Simulation summary

Compound & Symmetry & Functional & Remark & Formation energy per atom [eV per atom] \\
\hline
CsNaHgSe2 & I-4m2 & MS1 & - & -0.91 \\
C₂Nb₄PS & #187 & LDA & doubtful: it includes the strain energy of another functional's geometry & -0.97 \\
Ag2HgSiTe4 & I-42m & BLYP & doubtful: it includes the strain energy of another functional's geometry & -0.10 \\
CdSn₄Te₅ & #87 & r²SCAN & - & -0.29 \\
CuHfPd₂ & #139 & HSE & - & -0.76 \\
LaO₈Ta₂Y & #5 & r²SCAN & - & -3.53 \\
Hf₂Pt₆Sr₃Ti & #65 & HSE & - & -0.96 \\
Ga₂Ir₃Sr & #191 & rev-vdW-DF2 & - & -0.40 \\
AlLaNi & #12 & MS-PBEl & doubtful: it includes the strain energy of another functional's geometry & -0.52 \\
SrCaCd2 & Fm-3m & PET-MAD-S 1.6 (machine-learned potential) & - & -0.34 \\
Al₃Cu₆Mo₂Ta & #65 & rev-vdW-DF2 & doubtful: it includes the strain energy of another functional's geometry & -0.05 \\
AlGa₅P₃Sb₃ & #156 & r2SCAN+D3(BJ) & - & -0.32 \\